AgInGeTe4 (space group I-4), temperature: 300 by DFT (r2SCAN) => c-axis lattice thermal conductivity at 300 K from the Boltzmann transport equation with r2SCAN 2.22 W/m·K
ordered BeSe0.2S0.8 (space group I-4m2), temperature: 300 by DFT (r2SCAN) => c-axis lattice thermal conductivity at 300 K from the Boltzmann transport equation with r2SCAN 39.43 W/m·K
ZnBeSe2 (space group P-4m2), temperature: 300 by DFT (r2SCAN) => c-axis lattice thermal conductivity at 300 K from the Boltzmann transport equation with r2SCAN 18.19 W/m·K
TiPdPb (space group F-43m), temperature: 300 by DFT (r2SCAN) => c-axis lattice thermal conductivity at 300 K from the Boltzmann transport equation with r2SCAN 9.08 W/m·K
zinc-blende gallium antimonide (space group F-43m), temperature: 300 by DFT (r2SCAN) => c-axis lattice thermal conductivity at 300 K from the Boltzmann transport equation with r2SCAN 37.89 W/m·K; vs measured: thermal conductivity = 0.35 W/(cm K) (zincblende, 300 K)
La2Pt2O7 (space group Fd-3m), temperature: 300 by DFT (r2SCAN) => c-axis lattice thermal conductivity at 300 K from the Boltzmann transport equation with r2SCAN 13.04 W/m·K
LiCu2VSe4 (space group P-42m), temperature: 300 by DFT (r2SCAN) => c-axis lattice thermal conductivity at 300 K from the Boltzmann transport equation with r2SCAN 4.35 W/m·K
BaW6O12 (space group R-3), temperature: 300 by DFT (r2SCAN) => c-axis lattice thermal conductivity at 300 K from the Boltzmann transport equation with r2SCAN 5.02 W/m·K
GaSi2PO2N4 (space group P1), temperature: 300 by DFT (r2SCAN) => c-axis lattice thermal conductivity at 300 K from the Boltzmann transport equation with r2SCAN 49.70 W/m·K
CaRe2N4 (space group Pnnm), temperature: 300 by DFT (r2SCAN) => c-axis lattice thermal conductivity at 300 K from the Boltzmann transport equation with r2SCAN 34.49 W/m·K
3C-silicon carbide, temperature: 300, grain: 20 by DFT (r2SCAN) => c-axis lattice thermal conductivity at 300 K from the Boltzmann transport equation with r2SCAN 491.78 W/m·K; vs measured: thermal conductivity = 4.9 W/(cm K) (β)
Tl2Zn3Te4 (space group C2/c), temperature: 300 by DFT (r2SCAN) => c-axis lattice thermal conductivity at 300 K from the Boltzmann transport equation with r2SCAN 0.54 W/m·K
WMoTe4 (space group P-6m2), temperature: 300 by r²SCAN+rVV10 => c-axis lattice thermal conductivity at 300 K from the Boltzmann transport equation with r2SCAN 1.72 W/m·K
Sn2GeTe3 (space group Cmc21), temperature: 300 by r²SCAN+rVV10 => c-axis lattice thermal conductivity at 300 K from the Boltzmann transport equation with r2SCAN 1.12 W/m·K
thoreaulite (SnTa2O6), temperature: 300 by DFT (r2SCAN) => c-axis lattice thermal conductivity at 300 K from the Boltzmann transport equation with r2SCAN 4.03 W/m·K
LiBa2AgB2S6 (space group P21/c), temperature: 300 by DFT (r2SCAN) => c-axis lattice thermal conductivity at 300 K from the Boltzmann transport equation with r2SCAN 0.38 W/m·K
ZnBe3Se4 (space group P-43m), temperature: 300 by r²SCAN+rVV10 => c-axis lattice thermal conductivity at 300 K from the Boltzmann transport equation with r2SCAN 28.73 W/m·K
ZnGa2SnAs4 (space group I-4), temperature: 300 by r²SCAN+rVV10 => c-axis lattice thermal conductivity at 300 K from the Boltzmann transport equation with r2SCAN 21.21 W/m·K
MgCoRhS4 (space group Imma), temperature: 300 by DFT (r2SCAN) => c-axis lattice thermal conductivity at 300 K from the Boltzmann transport equation with r2SCAN 22.06 W/m·K
CsAsO3 (space group P-421c), temperature: 300 by DFT (r2SCAN) => c-axis lattice thermal conductivity at 300 K from the Boltzmann transport equation with r2SCAN 0.42 W/m·K
Cs2MgCd2Te4 (space group Pnma), temperature: 300 by r²SCAN+rVV10 => c-axis lattice thermal conductivity at 300 K from the Boltzmann transport equation with r2SCAN 0.35 W/m·K
Ge3Te5S (space group Cc), temperature: 300 by DFT (r2SCAN) => c-axis lattice thermal conductivity at 300 K from the Boltzmann transport equation with r2SCAN 0.31 W/m·K
Ba2CaBi2 (space group Cmc21), temperature: 300 by r²SCAN+rVV10 => c-axis lattice thermal conductivity at 300 K from the Boltzmann transport equation with r2SCAN 0.99 W/m·K
PbGa2Al2O7 (space group C2/c), temperature: 300 by DFT (r2SCAN) => c-axis lattice thermal conductivity at 300 K from the Boltzmann transport equation with r2SCAN 5.97 W/m·K